{"formula": "YIn/Ge (111) Schottky contact", "xc": "r2SCAN", "interface energy [J/m²]": -0.29}
{"formula": "In/3C-SiC (001) Schottky contact", "xc": "r2SCAN", "interface energy [J/m²]": 1.75}
{"formula": "VH2 on 3C-SiC(110)", "xc": "r2SCAN", "interface energy [J/m²]": 1.83}
{"formula": "ErH₂/6H-SiC (0001̄) Schottky contact", "xc": "r2SCAN", "interface energy [J/m²]": 1.61}
{"formula": "ScB₂/AlGaN₂ (0001) Schottky contact", "xc": "r2SCAN", "interface energy [J/m²]": -0.98}
{"formula": "TiRh₃/AlGaSb₂ (001) Schottky contact", "xc": "r2SCAN", "interface energy [J/m²]": 0.08}
{"formula": "NbC/GaN (101̄0) Schottky contact", "xc": "r2SCAN", "interface energy [J/m²]": 1.47}
{"formula": "HfRu/CdTe (110) Schottky contact", "xc": "r2SCAN", "interface energy [J/m²]": 1.07}
{"formula": "V₃Pt/AlGaN₂ (101̄0) Schottky contact", "xc": "r2SCAN", "interface energy [J/m²]": 1.36}
{"formula": "TiCr₂/diamond (001) Schottky contact", "xc": "r2SCAN", "interface energy [J/m²]": 3.11}
{"formula": "Ir₂Si/Si (001) Schottky contact, with S segregated at the interface", "xc": "r2SCAN", "interface energy [J/m²]": -0.06}
{"formula": "CoSi₂/InAlAs₂ (001) Schottky contact", "xc": "r2SCAN", "interface energy [J/m²]": 1.99}